Computed values

1. rhombohedral ordered W₀.₅Mo₀.₅F₃ (space group R3̄), T = 600 K: r²SCAN+U third-order force as a percentage of the second-order force for classical thermal displacements 28, percentage of the inverse lifetime of heat-carrying phonons due to four-phonon collisions 24, off-diagonal contribution to lattice thermal conductivity in percent 15
2. tetragonal TlInSe₂ (space group I4/mcm), T = 300 K: r²SCAN+rVV10 third-order force as a percentage of the second-order force for classical thermal displacements 21, percentage of the inverse lifetime of heat-carrying phonons due to four-phonon collisions 33, off-diagonal contribution to lattice thermal conductivity in percent 12
3. MoB-type WB, T = 600 K: r²SCAN third-order force as a percentage of the second-order force for classical thermal displacements 16, percentage of the inverse lifetime of heat-carrying phonons due to four-phonon collisions 5, off-diagonal contribution to lattice thermal conductivity in percent 3
4. Hg2BeTe3 (space group Cmc21), at 300 K: r²SCAN+rVV10 third-order force as a percentage of the second-order force for classical thermal displacements 23, percentage of the inverse lifetime of heat-carrying phonons due to four-phonon collisions 28, off-diagonal contribution to lattice thermal conductivity in percent 12